Computed values

gaseous Fe(C7H16N3)2(tmeda) (C7H16N3 has SMILES CC(C)[N-]N=NC(C)(C)C), from the crystal with space group C2/c, 2 formula units per primitive cell | r²SCAN on an unrelaxed geometry taken from a crystal | energy of the S = 1 state relative to the S = 2 state: 88 kJ/mol | energy of the S = 0 state relative to the S = 2 state: 97 kJ/mol